[PBEsol] Al2 Ga5 Sb7 (space group P1, triclinic), neutral antimony vacancy defect (site 1 of 4), 28-atom cell: calculated gap between filled and empty levels = 0.000 eV
[PET-OMat-S (machine-learned potential)] Cd4 Mg2 Se3 Te3 (space group P1, triclinic): volume = 32.1 Å³/atom